Calculated properties

| compound | space group | system | method | remark | E_f [eV] |
|---|---|---|---|---|---|
| Ag₂NiCr₂Se₆ | C2/m | neutral silver-on-chromium antisite (AgCr), 33-atom supercell, referenced to the pure elements | r2SCAN+rVV10 | doubtful: it includes the strain energy of another functional's geometry | 2.39 |